DFT results

Formula	Symmetry	Case	Theory	Remark	Result
trigonal Al2Ni2ScLa	P-3m1	-	r²SCAN	-	volume 19.0 Å³ per atom
triclinic CsGeSe3	P-1	-	PET-MAD-S 1.6+D3(BJ) (machine-learned potential)	-	lowest optical phonon at the zone centre (negative if imaginary) 38.58 cm⁻¹
orthorhombic TiZrHf2N4	Cmmm	-	r²SCAN	-	volume 11.2 Å³ per atom
TiV2Cr	P4/mmm	-	GGA-PBEsol	-	energy of formation 0.02 eV per atom
cubic PbCa3O5	P-43m	-	HSE	-	energy of formation -2.07 eV per atom
tetragonal Sc2Ca2O5	P4/mmm	-	rigid-ion Morse (force field)	-	lowest optical phonon at the zone centre (negative if imaginary) -105.0 cm⁻¹
BaSrLaNbO6	Cm	-	HSE	-	energy of formation -3.10 eV per atom
monoclinic Zn3LaGe	Cm	in the LaAu3Ge lattice	BEEF-vdW	doubtful: it relaxed to a cell whose proportions differ from the given one's by over 8%	density of states within about 0.2 eV of the Fermi level 0.589 states/eV per atom
orthorhombic Zn3CuAgLu	Amm2	-	PET-MAD-S 1.6 (machine-learned potential)	-	volume 16.2 Å³ per atom
orthorhombic PtPdRu2O8	Immm	-	r2SCAN+SOC	-	density of states within about 0.4 eV of the Fermi level 0.563 states/eV per atom
MoVS2Se2	P3m1	at 3 GPa	HSE06+D3(BJ)	-	largest spin moment on one atom 1.033 μB
orthorhombic PtMgO3	Cmcm	-	DD-RSH-CAM	-	calculated band gap 4.27 eV